Computed values

compound, symmetry, system, lab value, functional, remark, result
HfTi2Si3, Cmmm, 12 GPa, -, DFT (PBEsol), doubtful, density of states within about 0.2 eV of the Fermi level 0.454 states/eV per atom
ordered Sn0.5Ge0.25Si0.25, C2/m, -, -, DFT (PBE), doubtful, density of states within about 0.2 eV of the Fermi level 0.079 states/eV per atom
VSe2, -, "sheet, -1% uniaxial strain along a shortest lattice vector", -, DFT (PBEsol), not the ground state; doubtful, density of states within about 0.2 eV of the Fermi level 0.745 states/eV per atom; spin polarisation near the Fermi level -10.84 %; largest spin moment on one atom 0.226 μB
hcp Mg, P63/mmc, -1.5% biaxial strain in the (10-10) plane, -, DFT (PBE), -, "density of states within about 0.2 eV of the Fermi level 0.387 states/eV per atom; energy relative to the unstrained cell 2.692 meV/atom; mean in-plane stress, positive in tension -1.204 GPa"
orthorhombic osmium diboride, Pmmn, -, -, DFT (PBEsol), -, density of states within about 0.2 eV of the Fermi level 0.203 states/eV per atom
LiNi3Cu3Sn, Amm2, (100)-plane biaxial strain: -1.6%, -, DFT (PBEsol), -, "density of states within about 0.2 eV of the Fermi level 0.466 states/eV per atom; energy relative to the unstrained cell 5.737 meV/atom; mean in-plane stress, positive in tension -4.905 GPa"
PdCoSi2, P21/m, +2.25% uniaxial strain parallel to [100], -, DFT (PBE), -, "density of states within about 0.2 eV of the Fermi level 0.316 states/eV per atom; energy relative to the unstrained cell 3.092 meV/atom; uniaxial stress, positive in tension 3.274 GPa"
ZrWSi2, Pmmm, 6 GPa, -, r2SCAN meta-GGA, -, density of states within about 0.2 eV of the Fermi level 0.508 states/eV per atom; mean Fermi velocity 5.840 10⁵ m/s
TaWMo2C4, P-6m2, "+3% uniaxial deformation along [1-100], cell otherwise fixed", -, AM05, -, density of states within about 0.2 eV of the Fermi level 0.298 states/eV per atom
AgSn2, Fm-3m, -, -, DFT (PBE), doubtful, density of states within about 0.2 eV of the Fermi level 0.565 states/eV per atom; mean Fermi velocity 9.952 10⁵ m/s
VSnPtSe6, P3m1, -, -, rev-vdW-DF2, -, density of states within about 0.2 eV of the Fermi level 0.367 states/eV per atom; spin polarisation near the Fermi level 70.23 %; largest spin moment on one atom 1.422 μB
Zr2CrB2, P4/mbm, spins ferromagnetic, -, SCAN, -, density of states within about 0.2 eV of the Fermi level 0.622 states/eV per atom; spin polarisation near the Fermi level -67.38 %; largest spin moment on one atom 2.012 μB
Ni3Au3Sn2, R-3m, (11-20)-plane biaxial strain: +0.75%, -, DFT (PBEsol), -, "density of states within about 0.2 eV of the Fermi level 0.461 states/eV per atom; energy relative to the unstrained cell 0.377 meV/atom; mean in-plane stress, positive in tension 0.449 GPa"
RuCuAl4, P4/mmm, (001)-plane biaxial strain: +1%, -, DFT (PBEsol), -, "density of states within about 0.2 eV of the Fermi level 0.347 states/eV per atom; energy relative to the unstrained cell 2.172 meV/atom; mean in-plane stress, positive in tension 2.070 GPa"
MoRu3, P63/mmc, (0001)-plane biaxial strain: +1.5%, -, DFT (PBE), -, "density of states within about 0.2 eV of the Fermi level 0.999 states/eV per atom; energy relative to the unstrained cell 11.54 meV/atom; mean in-plane stress, positive in tension 8.105 GPa"
Nb2CSi, Pmmn, keeping the Hf2CSi lattice, -, r2SCAN meta-GGA, -, density of states within about 0.2 eV of the Fermi level 0.492 states/eV per atom
ZrTaGe2, Pmm2, -0.8% uniaxial strain parallel to [010], -, r2SCAN meta-GGA, -, density of states within about 0.2 eV of the Fermi level 0.418 states/eV per atom
Zr3NiSi4, Pm, -, -, DFT-LDA, -, density of states within about 0.2 eV of the Fermi level 0.504 states/eV per atom
TiWAl2, Pmmm, -, -, revPBE, -, density of states within about 0.2 eV of the Fermi level 0.512 states/eV per atom; mean Fermi velocity 4.158 10⁵ m/s
D03 Fe3Ga, Fm-3m, -, "ordered moment 2.18 μB (for Fe, 298 K, site D)", TPSS, -, density of states within about 0.2 eV of the Fermi level 0.888 states/eV per atom; mean Fermi velocity 2.636 10⁵ m/s; spin polarisation near the Fermi level -44.42 %; largest spin moment on one atom 2.356 μB
HfSi3C2Ge2, P3m1, -, -, DFT (PBE), -, density of states within about 0.2 eV of the Fermi level 0.324 states/eV per atom
TiNbGe2Si2, F222, -, -, TPSS, -, density of states within about 0.2 eV of the Fermi level 0.282 states/eV per atom
NbPCl, R3m, -, -, DFT-LDA, -, density of states within about 0.2 eV of the Fermi level 0.816 states/eV per atom; mean Fermi velocity 2.844 10⁵ m/s
B2 MgAg, Pm-3m, -, "C11 87.2 GPa (beta', single crystal, 77 K), C12 59.3 GPa (beta', single crystal, 77 K)", DFT (PBE), -, density of states within about 0.2 eV of the Fermi level 0.293 states/eV per atom; mean Fermi velocity 12.95 10⁵ m/s; shear modulus (Hill average) 31.08 GPa; Young's modulus (Hill average) 80.41 GPa; elastic constant C11 82.74 GPa; elastic constant C12 56.02 GPa